Calculated properties

DD-r²SCANH with spin-orbit coupling predicts that Zn3BN3 (P63/mmc) has a bandgap difference (lowest direct − fundamental, DD-r2SCANH) of 0.00 eV.